First-principles data

| Formula | Space group | lab value | Theory | Result |
|---|---|---|---|---|
| ZnSe (zinc selenide) | R3m, no. 160 | ZnSe (phase not stated): band gap 2.8 eV (77 K) | HSE06 hybrid DFT | calculated band gap 2.43 eV |
| C7H10CuF6NS2 | C2/c | - | r²SCAN+rVV10 | electron density of states mass 9.9 m_e; effective density of conduction states at 300 K 7.9e+20 per cm³; distance to the next conduction band 0.00 eV; hole mass 15 m_e; hole density of states mass 15 m_e; effective density of valence states at 300 K 1.5e+21 per cm³ |